Simulation summary

Crystal & Space group & System & Theory & Remark & Result \\
\hline
FeBi2 & I4/mcm & - & PBEsol & - & formation energy 0.3 eV/atom \\
orthorhombic IrTaSi & Pnma & (001) facet, 3.6 Å film & HSE06 & - & calculated E$_g$ 0.0 eV \\
monoclinic Ga$_4$SrO$_7$ & C2/c & Ti$_\text{Ga}$ defect (site 1 of 2), 1 in 8 & LDA & doubtful: the moment doesn't fit the electron count, so bands are partly filled on this k-mesh & total spin magnetic moment of the cell 0.735 μ_B; maximum spin magnetic moment on a single atom 0.554 μ_B \\
CdSnAsSb & I212121 & P substituting for Sb, 12.5% P & HSEsol & - & calculated energy gap between occupied and unoccupied states 0.188 eV \\
LaYNiCu & Amm2 & (010) surface, 5.6 Å film & r2SCAN & - & average DOS within approximately ±0.2 eV of the Fermi level 0.896 states/eV per atom \\
tetragonal SnAg$_3$ & I4/mmm & Cd$_\text{Ag}$ defect (site 1 of 2), 1 in 24 & AM05 & doubtful: it includes the strain energy of another functional's geometry & ΔE$_{sub}$ 0.2 eV \\
HfPd2Sn & - & (110) film, about 9 Å thick & HSEsol & - & average DOS within approximately ±0.2 eV of the Fermi level 0.412 states/eV per atom \\
Ba5Pt2In & Fmmm & - & r2SCAN & - & lattice constant a 12.21 Å; length of lattice vector b 12.21 Å; cell parameter along the c axis 16.13 Å \\
cubic CuAuSi & F$\bar{4}$3m & O$_\text{i}^{0}$ defect, 24-atom cell & r2SCAN & - & average DOS within approximately ±0.4 eV of the Fermi level 0.320 states/eV per atom \\
Cu$_3$Ni & - & (001) slab, about 13 Å thick ({10-10} on the underlying hexagonal axes), with In for the outermost Cu & PBEsol & - & mean NN distance 2.479 Å; thickness excluding van der Waals radii 12.36 Å; nearest-neighbour distance from a substitution site to the rest of the slab 2.673 Å \\
PdCu4Zn5 & P4/mmm & (110) surface, 8.3 Å film & HSE06 & doubtful & average DOS within approximately ±0.2 eV of the Fermi level 0.358 states/eV per atom \\
tetragonal Zn$_5$MgO$_6$ & P$\bar{4}$m2 & v$_\text{Mg}^{0}$ defect, 48-atom cell & r2SCANh & - & calculated max. energy gap near E$_F$ 1.215 eV; calculated energy gap between occupied and unoccupied states 0.607 eV; total spin magnetic moment of the cell 2 μ_B; maximum spin magnetic moment on a single atom 0.442 μ_B \\
rhombohedral AuBa$_2$O$_2$Br & R$\bar{3}$m & Te$_\text{Br}$ defect, 1 in 4 & r2SCAN+D3(BJ)-ATM & - & total spin magnetic moment of the cell 0.999 μ_B; maximum spin magnetic moment on a single atom 0.363 μ_B \\
hexagonal Pt$_6$LaGe$_3$Si & P$\bar{6}$m2 & Al$_\text{Pt}$ defect (11-fold site), 1 in 18 & PBEsol & - & average DOS within approximately ±0.4 eV of the Fermi level 0.409 states/eV per atom \\
tetragonal NiCoIr$_2$ & I$\bar{4}$m2 & - & r2SCAN & - & Debye temperature from elastic constants 453.1 K \\
orthorhombic HfCu$_2$BaSe$_4$ & I222 & (001) facet, 12.7 Å film & HSE06 & - & calculated E$_g$ 2.7 eV \\
monoclinic VCsSe$_2$ & C2/c & - & vdW-DF-cx & - & magnetization M 0.5 μB/atom \\
tetragonal Pb$_3$BaSe$_3$S & I4/mmm & - & SevenNet-0 (machine-learned potential) & - & volume 31 A^3/atom \\
hexagonal Rb$_2$K$_4$SbBi & P$\bar{6}$m2 & Ba$_\text{Rb}$ defect (next to 3 Bi and 6 K), 1 in 6 & LDA & doubtful: it includes the strain energy of another functional's geometry & ΔE$_{sub}$ -0.4 eV \\
tetragonal Al$_4$CuMo & P4/mmm & Fe$_\text{Cu}$ defect, 1 in 4 & r2SCAN & - & lattice constant a 3.968 Å; cell parameter along the c axis 6.515 Å; mean dopant–neighbour distance over the 8 closest atoms 2.479 Å; volume change per atom 0.493 % \\
tetragonal Ti$_4$TaC$_5$ & I4/m & v$_\text{Ti}^{0}$ defect, 30-atom cell & PBEsol & - & average DOS within approximately ±0.4 eV of the Fermi level 0.277 states/eV per atom \\
TiAl & I41/amd & - & r2SCAN & - & average DOS within approximately ±0.2 eV of the Fermi level 0.504 states/eV per atom; average electron speed at the Fermi level 3.008 10⁵ m/s \\
tetragonal Ir$_2$Mo$_5$Nb & P$\bar{4}$m2 & v$_\text{Mo}^{0}$ defect (site 2 of 2), 32-atom cell, from the pure elements & HSE06 & doubtful: it includes the strain energy of another functional's geometry & energy of formation 2.0 eV \\
tetragonal CrMo$_4$Nb & P4/mmm & - & MACE-MPA-0 (machine-learned potential) & - & bulk modulus B 291 GPa \\
rhombohedral SnGeSi$_{12}$ & R3m & Si$_\text{Sn}^{0}$ defect, 56-atom cell, from the pure elements & MACE-MPA-0 (machine-learned potential) & - & energy of formation -0.6 eV \\
orthorhombic CuPd$_3$O$_6$ & Cmmm & Cu$_\text{i}^{0}$ defect, 30-atom cell & r2SCAN & - & maximum host-atom displacement Δr$_{max}$ 1.119 Å \\
InGaAl2N4 & I-42m & - & LDA & - & calculated max. energy gap near E$_F$ 1.972 eV; calculated energy gap between occupied and unoccupied states 1.972 eV \\
W3Mo3Ru7 & R3m & - & r2SCAN & - & average DOS within approximately ±0.4 eV of the Fermi level 0.972 states/eV per atom \\
triclinic Y$_6$As$_2$PTe$_3$ & P$\bar{1}$ & P$_\text{As}^{0}$ defect, 36-atom cell & HISS & - & average DOS within approximately ±0.4 eV of the Fermi level 0.295 states/eV per atom \\
rhombohedral Sn$_2$Pd$_3$Mg$_2$ & R3m & (11$\bar{2}$0) facet, 9.0 Å film & PET-OMat-S (machine-learned potential) & - & surface energy 0.8 J m-2 \\
rhombohedral In$_3$MgSr$_4$ & R$\bar{3}$m & - & r2SCAN & - & formation energy -0.4 eV/atom \\
tetragonal AuPd$_5$Mg$_4$ & P4/mmm & (101) facet, 12.6 Å film & r2SCAN & - & work function Φ 3.8 eV \\